First-principles data

Formula	Symmetry	System	Theory	Remark	Result
(123) La₃Pd₇Ge₄ surface	Immm, No. 71	-	RPBE	-	DFT-RPBE adsorption energy E_ads of H -0.33 eV
(110) Ta₅Sb₄ surface	I4/m, No. 87	-	RPBE	-	DFT-RPBE adsorption energy E_ads of H -0.10 eV
(001) ScNiB₂ surface	Pnma, No. 62	-	RPBE	-	DFT-RPBE adsorption energy E_ads of H -0.35 eV; DFT-RPBE adsorption energy E_ads of S -2.222 eV; ΔE_H* − ΔE_S* (RPBE) 1.87 eV
(001) Ba₃Ti₃O₈ surface	C2/m, No. 12	-	RPBE	-	DFT-RPBE adsorption energy E_ads of H -0.35 eV; DFT-RPBE adsorption energy E_ads of N -0.61 eV; ΔE_H* − ΔE_N* (RPBE) 0.26 eV
Ba2Ni2Si	R-3m	(0001) surface	RPBE	-	DFT-RPBE adsorption energy E_ads of H -0.56 eV; RPBE E_ad(CO) -0.728 eV; difference in adsorption energy (H minus CO) calculated with the RPBE functional 0.17 eV
(0001) α-titanium surface	P6₃/mmc, No. 194	slab: large	RPBE	-	DFT-RPBE adsorption energy E_ads of H -0.99 eV; RPBE E_ad(OH) -2.322 eV; difference in adsorption energy (H minus OH) calculated with the RPBE functional 1.33 eV
K3VO4	I-42m	(101) surface	RPBE	relaxed again to a volume 9% larger than its try's	DFT-RPBE adsorption energy E_ads of H 0.63 eV
(111) MnPd₃Ge₂ surface	Pnma, No. 62	-	RPBE	-	DFT-RPBE adsorption energy E_ads of H -0.06 eV; RPBE E_ad(OH) -0.57 eV; difference in adsorption energy (H minus OH) calculated with the RPBE functional 0.51 eV
Pd2In2Ga	P-3m1	(01-11) surface	RPBE	-	DFT-RPBE adsorption energy E_ads of H 0.19 eV
(210) ZrMnGe surface	Pnma, No. 62	-	RPBE	-	DFT-RPBE adsorption energy E_ads of H -0.83 eV; DFT-RPBE adsorption energy E_ads of N -1.35 eV; ΔE_H* − ΔE_N* (RPBE) 0.52 eV
(201) CoRu₂B₂ surface	P4/mbm, No. 127	-	RPBE	-	DFT-RPBE adsorption energy E_ads of H -0.42 eV; DFT-RPBE adsorption energy E_ads of S -1.58 eV; ΔE_H* − ΔE_S* (RPBE) 1.17 eV
(210) LaCu₂Zn₉ surface	I4₁/amd, No. 141	-	RPBE	-	DFT-RPBE adsorption energy E_ads of H -0.324 eV; RPBE E_ad(CO) -1.00 eV; difference in adsorption energy (H minus CO) calculated with the RPBE functional 0.67 eV